Y in place of Zr paired with a vacancy of O at the 180° domain wall on (100) in polar orthorhombic (Pca21) ZrO2, with the tetragonal pattern reversed and the polar layers in register, charge +1, defect at (0, 0, 0) and (0.25, -0.25, 0.25) of the non-polar parent's cell, 3-fold O site, one defect per 51 Å² of wall | PBEsol on r2SCAN+rVV10 geometries (remark: not checked against measurements; the defect changes its form as the wall passes; uncorrected for its images' field, which can attract the wall) | abs(E_domain 1 − E_domain 2) of the defect 0.003 eV
(0001) face of ruthenium with 25% of its hcp hollows filled by oxygen in a 2×2 superstructure, C atom (bonded to 3 H and S) of intact adsorbed MeSH, coverage 0.99 per nm² | RPBE ΔSCF on r2SCAN+rVV10 geometries (remark: its lab check passed, but had no case like this) | C 1s BE (vs. E_F, one-point calibration to experiment) 284.84 eV
SiH3(NMe2) adsorbed on amorphous HfO2 with 6.7 F per nm², coverage 0.84 per nm², intact | HSE06-D3//r2SCAN+rVV10 (remark: not checked against measurements; one small patch, and a learned potential made the glass; the surface is metastable, as it has a lower form) | energy of adsorption, negative when adsorption is favorable -1.43 eV
α-Al2O3 (space group R-3c), N on O's site next to a vacancy of O, in its lowest form at each charge | HSE (remark: not checked against measurements) | relaxation volume in charge state -1 with the Fermi level at the valence band maximum 1.8 Å^3 | trace of the relaxation volume tensor for q = -1, E_F at the CBM -6.5 Å^3 | ∂E^f/∂ε_biax, (001) plane, tensile ε > 0, q = -1, E_F = VBM -126 meV/% | lowest slope of formation energy vs. tensile strain among defect orientations, uniaxial stress along [100], charge -1, Fermi level at the valence band maximum -73 meV/% | formation energy change per unit tensile strain under [100] uniaxial stress, highest value over orientations, q = -1, E_F at the valence band maximum -14 meV/%
gas-phase reaction SnH3(OiPr) → SnH4 + Me2CO | ωB97M(2)//PBE0-D3(BJ) (remark: not checked against measurements) | enthalpy of activation at 298 K (one step) 209.3 kJ/mol
amorphous InGaZnO4, O atom (bonded to 4 Zn; 3.00 Å from the defect) at an O vacancy (charge 0; the missing O was bonded to 2 In, 1 Ga and 1 Zn; nearest metals In at 1.9 Å, Zn at 2.0 Å, Ga at 2.0 Å, In at 2.1 Å and Zn at 3.3 Å) | LAK on r2SCAN geometries (remark: such values missed their lab check; a learned potential made the glass) | electric quadrupole coupling constant C_Q of the O-17 nucleus 2.45 MHz
a 2-atom Cu cluster on bare bixbyite In2O3(111), lowest form found, unreacted with the surface | HSE06+D3(BJ)//r2SCAN+rVV10 (remark: the same calculation in r2SCAN+rVV10 missed its lab check; rests on an intact structure that is metastable against reacting with the surface) | energy per atom to break the cluster up completely into isolated adatoms on the surface -0.04 eV | E_detach (one atom to an isolated adatom) -0.07 eV | mean adsorption energy per atom relative to free atoms (positive = exothermic) 2.27 eV
zinc-blende GaP (space group F-43m), As on Ga's site, neutral, 1e20 defects/cm³ | HSE06 (partly with r2SCAN force constants) + T-matrix and Boltzmann transport (remark: the same calculation in r2SCAN missed its lab check; from a small supercell, whose images affect the defect strongly; the force constants are rough) | relative lowering of the 300 K lattice thermal conductivity 76 % | increase in inverse thermal conductivity at 300 K 27 m K/kW
CH₄ on the bare (110) surface of rutile TiO₂, coverage 0.87 per nm², intact | HSE06-D3//r2SCAN+rVV10 (remark: depends on the slab's thickness) | energy of adsorption, negative when adsorption is favorable -0.33 eV
pristine Si(100) in the p(2×2) asymmetric-dimer structure, one impact of a neutral 5 eV H atom, incident along the normal, aimed at a point 0.1 Å from the highest Si atom, on a line that passes 0.10 Å from Si at the top and 1.82 Å from Si 1.4 Å below the top, slab at 0 K, depths below the host's highest atom, negative above it | r2SCAN molecular dynamics (remark: one trajectory, not a mean) | slab KE at t = 0.3 fs 0.00 eV | slab KE at t = 2.3 fs 0.00 eV | slab KE at t = 4.1 fs 0.00 eV | slab KE at t = 5.8 fs 0.01 eV | slab KE at t = 6.9 fs 0.22 eV | slab KE at t = 8.7 fs 1.05 eV
added Hf atom in a-W₂N, relaxed from the largest voids, mean over sites | r²SCAN (remark: not checked against measurements; a learned potential made the glass) | insertion energy relative to bulk Hf -1.44 eV
F loss from TaF₃Cl₂⁺ to give TaF₂Cl₂⁺ in the gas phase | ωB97M-V//ωB97X-D3(BJ) (remark: not checked against measurements) | dissociation energy D_0 2.15 eV
amorphous indium-gallium oxide (3:1 In:Ga), O atom (bonded to 3 In and 1 Ga; 3.50 Å from the defect) at interstitial H (charge +1; as a hydroxyl; nearest metals In at 2.8 Å, Ga at 2.9 Å, In at 2.9 Å, In at 3.1 Å and In at 3.1 Å) | HSE06 on r2SCAN geometries (remark: such values missed their lab check; a learned potential made the glass; includes a lasting rearrangement of the glass) | electric quadrupole coupling constant C_Q of the O-17 nucleus 2.52 MHz
dried a-SiO₂ with strained, exposed Si atoms and 1.4 free OH groups per nm², surface Si atom (bonded to 3 O, and to C of the adsorbate; 1.4 Å below the adsorbate-free surface's top heavy atom) beside reacted HfCp2Me2 (split into C11H13Hf (on O) and CH3 (on Si)), coverage 0.69 per nm² | r2SCAN on r2SCAN+rVV10 geometries (remark: one small patch, and a learned potential made the glass; the surface is metastable, as it has a lower form; other products may be lower) | net Bader charge of the silicon atom in the ground state 3.11 e | Bader atomic charge q(Si) in the core-hole final state, hole charge counted 2.95 e
second TS of F⁻-induced Y–O bond scission in aqueous Y(OH)F(H₂O)-OY(OH)₂(H₂O) (a molecular model of Y₂O₃), 3 further explicit waters, etchant at 1 mol/L, a path on which the metal first binds the new group; at this point: Y-O breaks | B3LYP-D4/C-PCM | length of the Y–O bond to the leaving group 3.265 Å | imag. freq. (abs. value) 94 cm^-1
reaction TiCpCl3* → TiCl3* + (Cp)* on Si-terminated C54-TiSi2(111) | RPBE//rev-vdW-DF2 (remark: this method puts whole depositions too far uphill; the surface itself rearranges) | Δ_rE for separately adsorbed species 0.45 eV
ring cleavage of surface-bound cyclo[CCCCHCHCH] to give the open-chain species CCHCHCHCC* on Rh(211) | optB88-vdW//rev-vdW-DF2 (remark: the same calculation in rev-vdW-DF2 missed its lab check; the barrier may be too low, as DFT didn't follow the whole path) | activation energy (E_a) relative to the adsorbed reactant state 0.64 eV
orthorhombic Pca2_1 ZrO₂:Ge with Ge on 6.25% of cation sites and the dopants put into adjacent cation planes in turn, the planes normal to the polar phase's c axis, stress-free, Zr30Ge2O64 cell, single domain, axis 1 the long one and 3 along the polarization as counted from fluorite | r²SCAN (remark: not checked against measurements) | stiffness matrix element C44 70 GPa | stiffness matrix element C55 38 GPa | stiffness matrix element C66 84 GPa
Y₂BiO₂ (space group I4/mmm, no. 139), r2SCAN structure | PBEsol + Boltzmann transport with a constant mean free path (remark: the same calculation in r2SCAN missed its lab check; may not be converged; so anisotropic that a polycrystal's value can lie far from the mean; numerically unsure, as it hardly conducts in one direction) | ordinary Hall coefficient R_0 at 295 K in a weak field parallel to a (negative for electron-like carriers) -5.22 ×10⁻¹⁰ m³/C | low-field ordinary Hall coeff. (295 K, B ∥ c, n-type negative) 0.014 ×10⁻¹⁰ m³/C | ordinary Hall coefficient R_0 in the weak-field limit at 295 K, averaged over directions (negative for electron-like carriers) -3.47 ×10⁻¹⁰ m³/C
a-InGaZnO (In:Ga:Zn = 10:1:1), 11 O atoms (those within 4 Å of the defect) at interstitial H (charge -1; as H on metal; nearest metals In at 1.9 Å, In at 1.9 Å, In at 2.4 Å, Zn at 2.7 Å and In at 3.0 Å) | r²SCAN (remark: not checked against measurements; a learned potential made the glass; usually not the lowest form at this charge; without the cell's charged background, about 0.2 eV higher per unit of positive charge) | mean O 1s binding energy shift in the initial-state approximation, relative to the same atoms without the defect 0.01 eV
V₇Al₄₅ (space group C2/m, no. 12) | r2SCAN+rVV10//rev-vdW-DF2 | heat of formation at 298 K from harmonic phonons -0.161 eV atom⁻¹
gas-phase dissociation Hf(MeCp)2Me(OMe) → Hf(MeCp)2(OMe) + CH3 | r2SCAN-D4//ωB97X-D3(BJ) (remark: not checked against measurements) | BDE(0 K) 2.57 eV
interstitial O in amorphous In-Ga-Zn oxide (In:Ga:Zn = 5:1:6), at a site where it rests at charge 0 as a peroxide ion, with O bonded to Zn at 2.05 Å, Zn at 2.16 Å, In at 2.22 Å, and O bonded to Zn at 1.94 Å, Zn at 2.24 Å, In at 2.32 Å, Zn at 2.46 Å, Fermi level at the conduction band minimum, against ½O2 | r²SCAN (remark: a learned potential made the glass; not checked against measurements, and a related check on crystals missed; one site in one model) | charged-state formation energy (q = 0) 0.82 eV | charged-state formation energy (q = -2) -0.25 eV
wurtzite gallium mononitride, rhodium replacing gallium (Rh(Ga)), net spin 1 μB at charge +1 and 2 μB at charge 0 | r²SCAN | mass-weighted structural difference ΔQ = (Σ m_i ΔR_i²)^½ between charge states +1 and 0 1.41 amu^½ Å | ΔR_max between charge states +1 and 0 0.14 Å